DFT results

compound & system & method & remark & result \\
\hline
Si dangling bond (backed by two O and one Ge) near the interface of SiO2 on Ge(001) & d_int = 1.1 Å (in a-SiO2, from interface #2) & HISS & one site in one model; one charge is only metastable; the same calculation in HSE06 missed its lab check & transition level above valence band of Ge (+1/-1) 1.33 eV \\
a Ge dangling bond (backed by three Ge) near the interface of nitrided GeO2 on Ge(001) & 0.9 Å into the Ge from interface 2 & HISS & one site in one model; one charge is only metastable; the same calculation in HSE06 failed its lab check on Si and SiC & transition level above valence band of Ge (+1/0) -0.25 eV \\
Ge dangling bond (backed by two Ge and one O) with P in place of the Ge near the interface of HfO2 on Ge(001) & 0.3 Å into the germanium from its lower (001) interface with HfO2 (interface 2) & TASK & one site in one model; a metastable level in HSE06; includes a wider rearrangement of the stack; the same calculation in HSE06 missed its lab check & transition level above valence band of Ge (-1/-2) 0.09 eV \\
missing O atom near the interface of an Al2O3 film on Ge(001) & 1.4 Å inside amorphous Al2O3 from interface 1 between Al2O3 and the upper (001) surface of Ge, site with 1 Al + 1 Ge coordination & DFT-r2SCAN & one site in one model; one charge is only metastable; includes a wider rearrangement of the stack; not converged with the cell's size; a lower structure may be missing; the same calculation in HSE06 missed its lab check & transition level above valence band of Ge (+2/0) -0.16 eV \\